{"compound": "TiMo2Se6", "space_group": "P3m1, No. 156", "system": "neutral selenium monovacancy (V_Se) (site 3 of 6), 36-atom cell, μi = μi(pure element)", "method": "SevenNet-l3i5 (machine-learned potential)", "remark": "doubtful: it includes the strain energy of another functional's geometry", "energy of formation [eV]": 2.48}
{"compound": "Ti8In2N4SeS", "space_group": "Imm2, No. 44", "method": "DFT-HSE06", "calculated electronic band gap [eV]": 0.00}
{"compound": "AuCuGa2O4", "space_group": "P-6m2", "method": "DFT-r2SCAN", "mh* (harmonic average over directions) [mₑ]": 0.470}
{"compound": "Cr3Si-type Nb3Al", "system": "magnesium atom occupying an aluminum lattice site (Mg_Al), 1 in every 16 substituted", "method": "SevenNet-0 (machine-learned potential)", "ΔE_sub [eV]": 2.00}